DFT results

## tetragonal NbWO₄(100) slab in P4̄2₁m, 7.4 Å slab
PBE results
work function: 4.78 eV

## tetragonal IrPtAl₂(110) slab in P4/mmm, 8.2 Å slab
PBE results
work function: 5.00 eV